Computed values

compound	case	functional	remark	result
Si(111), with one H on each top Si atom	etch step (*Si)SiF3 + HF(g) + HF(g) → *SiH + HF(g) + SiF4(g) (HF breaking the last Si-Si back bond, with a second HF as the proton's relay; once the site has reacted with 2 HF), 1.15 nm² cell	rev-vdW-DF2//r2SCAN+rVV10	not checked against measurements	total co-adsorption energy of the two molecules in the initial state, negative for binding -0.61 eV; reaction energy from the separated reactants to the separated products -1.59 eV; final-state energy before desorption, relative to the separated reactants -2.03 eV; ΔE_des for both gaseous products 0.44 eV
the gas-phase reaction TeBr2 → TeBr + Br	-	a collision-limit estimate on ωB97M(2)//PBE0-D3(BJ)	not checked against measurements; spin-orbit coupling is treated only roughly	common logarithm of an upper bound on the high-pressure-limit rate constant in s⁻¹ at 200 °C -6.3; common logarithm of an upper bound on the high-pressure-limit rate constant in s⁻¹ at 300 °C -2.5; common logarithm of an upper bound on the high-pressure-limit rate constant in s⁻¹ at 400 °C 0.2
dissociative electron ionisation of an isolated GaH2F molecule into GaH2⁺, atomic fluorine and 2 outgoing electrons	-	PBE0-D3(BJ)//ωB97X-D3(BJ)	not checked against measurements	thermodynamic energy threshold E_thr at 0 K 12.56 eV
ZrSe2/In2S3 heterobilayer with polar α-In2Se3-type In2S3	1×1 overlayer on a 1×1 polar substrate strained to fit, tetrahedral side up, substrate P↑ (toward ZrSe2)	r2SCAN+rVV10	not checked against measurements	interlayer binding energy E_b 16.56 meV/Å²; interlayer spacing d (between the facing atomic planes) 3.050 Å; charge transfer in electrons from the polar layer to ZrSe2 0.05 ×10¹² cm⁻²